First-principles data

Task: estimate the r²SCAN result for orthorhombic IrLiB (space group Fddd, #70) (r2SCAN-relaxed structure, a < b < c).
Answer: ballistic conductance per unit area across the (001) plane 0.0927 ×10¹⁵ S/m², ballistic conductance per unit area across the (100) plane 0.124 ×10¹⁵ S/m², ballistic conductance per unit area across the (010) plane 0.156 ×10¹⁵ S/m², ballistic conductance per unit area across the (110) plane 0.142 ×10¹⁵ S/m², ballistic conductance per unit area across the (101) plane 0.129 ×10¹⁵ S/m² and ballistic conductance per unit area across the (011) plane 0.141 ×10¹⁵ S/m²